Calculated properties

hexagonal NbMoSe₄ (space group P6̄m2), neutral Se vacancy (next to 3 Mo), 24-atom supercell by LDA -> density of states within about 0.4 eV of the Fermi level 0.530 states/eV per atom
trigonal ordered Sc₀.₅Ga₀.₅N(112̄0) surface (space group P3m1), 5.0 Å thick film by HSE06 -> computed smallest direct gap 2.688 eV